We ran r2SCAN meta-GGA on the (H_i + V_Te) complex in zinc-blende CdTe (F-43m) (q = +1) and found that its mean Bader charge on 4 Te atoms at 5.1 Å from the defect centre is -0.58 e.